At the DFT (r2SCAN) level, SrAuSn3 (space group No. 65) shows a lightness in the CIE L*a*b* color space of 81, a CIE 1976 a* coordinate of 0.00, a CIE b* of 6 and a CIE 1976 a,b chroma of 6. At the DFT (r2SCAN) level, La8CoPt2 (space group No. 12) shows a Fermi-level density of states of 0.87 per eV per atom. At the r²SCAN+rVV10 level, anti-Ruddlesden–Popper Ca4Bi2O shows a bulk modulus divided by modulus of rigidity of 1.47, a P-wave velocity VP of 4.25 km s⁻¹, a S-wave velocity VS of 2.54 km s⁻¹, a vm of 2.81 km s⁻¹, a Debye temp. of 282 K and a lower limit of lattice thermal conductivity of 0.59 W/m-K. According to DFT (r2SCAN), RuPt2 (space group No. 71) has a net magnetization of 0.38 T and a degree of spin polarisation at the Fermi energy of 44 %.